First-principles data

tetragonal gamma-lithium aluminate by r²SCAN, of the electrons alone, at long wavelengths -> Δn 0.018, n 1.617 [observed: refractive index = 1.6197 (γ, single crystal, at 633 nm, in the basal plane)]
TiNaRbTe3 (Cmcm, #63) by HSE06 hybrid DFT -> calculated Eg 1.27 eV
PbB2F8 (P-4, #81), wavelength: 1064 by crystal optics for second-harmonic generation (r²SCAN+rVV10's bands, shifted to HSE06's gap) -> spatial walk-off in the optimum phase-matching direction for SHG of 1064 nm light 0.4 deg, birefringence Δn at 1064 nm 0.014, shortest phase-matched second-harmonic wavelength 477 nm
Hf2SeS3 (R-3m) by HSE06 hybrid DFT -> calculated Eg 1.38 eV
cubic NbBaO3 by r²SCAN+rVV10 -> net magnetic moment μ 0.00 Bohr magnetons per atom
LuAs2P3 (P21/m, #11), gap: G0W0, wavelength: 1064, thickness: 500 by an independent-particle absorption spectrum (r²SCAN, shifted to G0W0's gap) -> calculated optical absorption edge minus bandgap 0.44 eV, linear absorption coefficient at a wavelength of 1064 nm 1.21 per μm, index of refraction at 1064 nm 3.74, birefringence Δn at 1064 nm 0.332
2H-molybdenum ditelluride (P63/mmc, #194) by optB86b-vdW -> D_calc 7.67 g/cm^3, ΔE vs. competing phases -78 meV/atom [observed: density = 7.7 g/cm³ (hexagonal, 298 K)]
Ba2PbB6O12 (R-3c) by HSE06 hybrid DFT -> calculated Eg (direct) 5.59 eV
SbClF2 (P21/m, #11) by r²SCAN+D3 -> net magnetic moment μ 0.00 Bohr magnetons per atom
AuICl2 (C2221) by HSE06 hybrid DFT -> calculated Eg 1.20 eV
HgPd2H2 (I4/mmm, #139) by DFT (PBEsol) -> net magnetic moment μ 0.00 Bohr magnetons per atom
CuSrPF (P4/nmm, #129) by DFT (PBEsol) -> E_form -1.82 eV/atom
hexagonal gallium(II) sulfide by r²SCAN+D4 -> calculated electronic band gap of an unsupported layer 2.81 eV
chiolite Al3Na5F14 by HSE06 hybrid DFT -> calculated Eg 9.18 eV
CuZnAs (F-43m) by r²SCAN+rVV10 -> calculated Eg 0.00 eV
BiRb3S4 (R3c, #161) by r2SCAN meta-GGA -> calculated Eg 1.60 eV
HgCsIBr2 (Pmm2, #25) by r²SCAN+rVV10 -> E_form -1.11 eV/atom
NaCl-type lanthanum nitride by r2SCAN meta-GGA -> calculated Eg (direct) 0.20 eV
Ba3NaSbO6 (R-3c, #167) by HSE06 hybrid DFT -> calculated Eg (direct) 4.89 eV, calculated fundamental gap including spin–orbit effects 4.75 eV, D_calc 5.98 g/cm^3, ΔE vs. competing phases -103 meV/atom
tetragonal zircon BiVO4 (I41/amd) by r2SCAN meta-GGA -> high-frequency dielectric constant 5.34, lowest optical phonon frequency at Γ 65 cm-1, highest Γ-point phonon frequency including LO–TO splitting 928 cm-1
Ba2AgSb (Fm-3m) by HSE06 hybrid DFT -> calculated Eg (direct) 0.93 eV, D_calc 5.75 g/cm^3, ΔE vs. competing phases 46 meV/atom
CsSb2Br7 (I4/mmm, #139) by r²SCAN+rVV10 -> D_calc 4.52 g/cm^3, ΔE vs. competing phases 55 meV/atom, cohesion energy 2.60 eV/atom
TlCdYCa (F-43m, #216) by DFT (PBEsol) -> ρph(300 K) along the highest-conductivity axis, with SOC 22.68 μΩ cm, resistivity anisotropy ρ_max/ρ_min with SOC 1, phonon-limited resistivity at 77 K from the Ziman formula, including spin-orbit coupling 4.65 μΩ cm, relative temperature coefficient of the electron-phonon resistivity, d(ln ρ)/dT, at 300 K with spin-orbit coupling (SOC) 0.346 % per K, τ_Drude (300 K, SOC) 17.8 fs, PBEsol+SOC intraband plasma frequency 3.48 eV
Cs2KCuO2 (P42/mnm) by r²SCAN+rVV10 -> calculated Eg (direct) 1.55 eV